Task: estimate the r2SCAN result for tetragonal Ca2ThS3 (space group P4/nmm).
Answer: magnetic moment 0.0 μB per atom

Task: estimate the r2SCAN+rVV10 result for orthorhombic ThSeS (space group Pnma).
Answer: magnetic moment 0.0 μB per atom

Task: estimate the r2SCAN+rVV10 result for calcite-type aluminum orthoborate (space group R-3c).
Answer: magnetic moment 0.0 μB per atom

Q: What does r2SCAN give for CdHSeF (space group P6cc)?
A: The magnetic moment is 0.0 μB per atom.

Q: What does r2SCAN+D4 give for Cd(NH3)2Cl2 (space group C2/m)?
A: The magnetic moment is 0.0 μB per atom.

Q: What does r2SCAN give for cubic rubidium phosphate (Rb3PO4) (space group P2_13)?
A: The magnetic moment is 0.0 μB per atom.

Q: What does r2SCAN give for monoclinic Ca2AgReO6 (space group P2_1/c)?
A: The magnetic moment is 0.0 μB per atom.

Task: estimate the LDA result for cubic LiCa (space group Pm-3m).
Answer: magnetic moment 0.0 μB per atom

Q: What does r2SCAN+rVV10 give for Cs2PdI4 (space group Immm)?
A: The magnetic moment is 0.0 μB per atom.

Q: What does vdW-DF-cx give for trigonal ThAlSiC2 (space group P3m1)?
A: The magnetic moment is 0.0 μB per atom.

Q: What does r2SCAN give for rhombohedral Bi2SnS4 (space group R-3m)?
A: The magnetic moment is 0.0 μB per atom.

Q: What does r2SCAN give for hexagonal Zr2N2S (space group P6_3/mmc)?
A: The magnetic moment is 0.0 μB per atom.

Q: What does r2SCAN give for orthorhombic CaTh2As3 (space group Immm)?
A: The magnetic moment is 0.0 μB per atom.

Task: estimate the r2SCAN result for rhombohedral K2CdGe2F12 (space group R3m).
Answer: magnetic moment 0.0 μB per atom

Task: estimate the r2SCAN result for monoclinic Li2SnSe3 (space group Cc).
Answer: magnetic moment 0.0 μB per atom

Q: What does r2SCAN give for tetragonal OsBe2 (space group I4/mmm)?
A: The magnetic moment is 0.0 μB per atom.